DFT results

r2SCAN+rVV10 run on Rb2PdI3F (Amm2) finished: hull distance = 50 meV atom⁻¹, cohesive energy = 3.01 eV/atom, D_calc = 4.66 g cm⁻³, formation energy with SOC = -1.379 eV/atom
r²SCAN run on La3Cu2In3 (P-62m) finished: absorptive part of the interband relative permittivity at 0.5 eV = 45, absorptive part of the interband relative permittivity at 0.75 eV = 52, absorptive part of the interband relative permittivity at 1 eV = 50, absorptive part of the interband relative permittivity at 1.25 eV = 40, absorptive part of the interband relative permittivity at 1.5 eV = 27, absorptive part of the interband relative permittivity at 2 eV = 18
r2SCAN+U+rVV10 run on Rb2CdVCl6 (rubidium cadmium vanadium chloride) (Fm-3m) finished: cell volume per atom = 26 Å³/atom
r2SCAN+rVV10 run on Cs2PbCe2Se6 (C2/m) finished: shortest Ce–Se bond length = 2.86 Å, shortest Pb–Se bond length = 3.07 Å, shortest Cs–Se bond length = 3.59 Å
r²SCAN run on YMn4P2 (yttrium manganese phosphide) (P42/mnm) finished: calculated band-gap energy = 0.0 eV
r²SCAN run on Ba2CdZnO2Se2 (P3m1) finished: EFG tensor eigenvalue Vzz for Cd = -9.72 ×10²¹ V/m², asymmetry parameter of the electric field gradient at Cd = 0.00, EFG tensor eigenvalue Vzz for Zn = -7.55 ×10²¹ V/m², asymmetry parameter of the electric field gradient at Zn = 0.00, absolute value of eQV_zz/h at the zinc nucleus = 22.3 MHz, highest Zn NQR frequency = 6.68 MHz
r2SCAN+U shifted to the HSE06 gap run on K2CrH2F8 (P21/c) finished: RI at 589 nm (along b) = 1.43, n at 589 nm along the indicatrix axis 8° from the crystallographic c axis = 1.49, refractive index at 589 nm nearly parallel to a* = 1.51
r2SCAN+rVV10 run on Sr-Ca-Cd-Bi compound SrCaCdBi2 (Cmc21) finished: density-of-states mass of conduction electrons = 0.067 m0, conduction band effective density of states Nc at 300 K = 4.3e+17 cm⁻³, ΔE to next CB = 0.48 eV, effective hole mass = 0.17 m0, mdh* = 0.33 m0, 300 K effective density of valence-band states NV = 4.7e+18 cm⁻³
r2SCAN+rVV10 run on SrCa2AgN (strontium calcium silver nitride) (P4/mmm) finished: interband ε2 averaged over 800–2500 nm = 6.3
HSE06 run on ZnFe5O8 (zinc iron oxide) (I-4m2) finished: calculated band-gap energy = 0.6 eV
r²SCAN run on La-Mg-Rh-Sn compound LaMgRhSn2 (P4/nmm) finished: tin 5s occupation number per atom = 1.4, occupied Sn 5s band centre relative to EF = -7.64 eV, tin 5p occupation number per atom = 3.1, occupied Sn 5p band centre relative to EF = -2.56 eV
HSE06 run on CeInTe2 (cerium indium telluride) (R-3m) finished: calculated Eg^dir = 0.61 eV
r²SCAN run on Ba-Mg-In compound Ba3Mg2In7 (R-3m) finished: C_abs/V of a small sphere in water (400–700 nm) = 16 μm²/μm³, C_abs/V of a small sphere in water (700–1350 nm) = 4.1 μm²/μm³
r²SCAN run on Zr2Cu3Zn4 (Fmmm) finished: cell volume per atom = 15 Å³/atom
r²SCAN run on TiMoCr4 (F-43m) finished: C_abs/V of a small sphere in water (400–700 nm) = 7.7 μm²/μm³, C_abs/V of a small sphere in water (700–1350 nm) = 2.4 μm²/μm³
r²SCAN run on RbPt4O8 (rubidium platinum oxide) (R-3m) finished: magnetic moment per atom = 0.1 μB/atom